Simulation summary

DFT-PBE gives Ga2InLuO6 (space group Cm, monoclinic) an average volume per atom of 12.9 A^3/atom.
DFT-r2SCAN predicts that N2NbZr (space group P-6m2, hexagonal) (-3% biaxial strain in the (0001) plane) has an average volume per atom of 10.8 A^3/atom.